{"compound": "nitrogen interstitial in the subsurface region of Mo(100)", "system": "1.3 N atoms/nm², most stable site up to 2.15 Å deep", "method": "rev-vdW-DF2", "remark": "this method missed its lab check on pure metals; run without spin, though it may be magnetic; reference state: run without spin, though it may be magnetic", "energy relative to N on the surface [eV]": 1.99}
{"compound": "nitrogen interstitial in the subsurface region of Ru(10-10)", "system": "the most weakly bound atom of an adsorbed layer of 4.3 N atoms/nm² (3 per cell), with the others left on the surface, most stable site up to 2.15 Å deep", "method": "rev-vdW-DF2", "remark": "this method missed its lab check on pure metals", "energy relative to N on the surface [eV]": 1.51}
{"compound": "Al/Ir-terminated IrAl(110) with N in a subsurface interstitial position", "system": "the most weakly bound atom of an adsorbed layer of 5.9 N atoms/nm² (3 per cell), with the others left on the surface, most stable site 2.15 to 4.3 Å deep", "method": "BEEF-vdW on rescaled rev-vdW-DF2 geometries", "remark": "the same calculation in rev-vdW-DF2 missed its lab check on pure metals; the layer reconstructs the surface, and other reconstructions may be lower; a whole plane shifted sideways, so it may depend on the slab's size; reference state: metastable, as a structure with two adatoms bonded lies lower", "energy relative to N on the surface [eV]": 2.47}